Calculated properties

PET-MAD-S 1.6 (machine-learned potential) predicts that neutral Ge on the Cu site in TaCuGe₂ in P4/nmm (32-atom supercell, elemental reference states) has an E_form of 1.8 eV.
PBEsol gives a neutral Pt-on-Cu antisite (next to 3 Cu and 9 Pt) in Pt2Cu in P3m1 (36-atom cell, Pt-rich) an E_form of -0.1 eV.
optPBE-vdW predicts that neutral Fe on the Al site in Fe₄CoAl in P4/mmm (24-atom supercell, elemental reference states) (remark: doubtful: it includes the strain energy of another functional's geometry) has an E_form of 0.6 eV.
HSE06 gives a neutral vacancy on the Ir sublattice in V₆IrAl in Pm3̄ (32-atom supercell, elemental reference states) (remark: doubtful: it includes the strain energy of another functional's geometry) an E_form of 6.2 eV.
SOGGA gives the neutral Al self-interstitial in In₄Al₃P₇ in R3m (42-atom supercell, elemental reference states) (remark: doubtful: it includes the strain energy of another functional's geometry) an E_form of 2.6 eV.
r²SCAN gives the neutral H interstitial in YAuSi in Pnma (24-atom supercell, elemental reference states) (remark: doubtful: it includes the strain energy of another functional's geometry) an E_form of -0.1 eV.
LDA gives a neutral vacancy on the Pb sublattice (site 2 of 2) in Pb₃Sn₂S₅ in Immm (30-atom supercell, elemental reference states) (remark: doubtful: it includes the strain energy of another functional's geometry) an E_form of 1.8 eV.
r²SCAN predicts that a neutral vacancy on the Ni sublattice (next to 2 Fe, 2 Mn and 8 Ni) in Mn₂FePt₂Ni₇ in Cmmm (24-atom supercell, elemental reference states) has an E_form of 2.1 eV.
r²SCAN gives a neutral N interstitial in ZrTiCSe in P-6m2 (32-atom cell, from the pure elements) an E_form of 1.5 eV.
r2SCAN+D3(BJ) gives the neutral H interstitial in barium aluminum tantalate in Fm3̄m (40-atom supercell, elemental reference states) an E_form of 2.9 eV.
SOGGA gives a neutral vacancy on the Ge sublattice (site 5 of 6) in Ge₁₁Si in P4̄m2 (48-atom supercell, Ge-rich conditions) (remark: doubtful: it includes the strain energy of another functional's geometry) an E_form of 2.4 eV.
HSE06+D3(BJ) predicts that a neutral vacancy on the S sublattice in SrH₂S₂ in P3̄m1 (45-atom supercell, elemental reference states) (remark: doubtful: it includes the strain energy of another functional's geometry) has an E_form of 2.6 eV.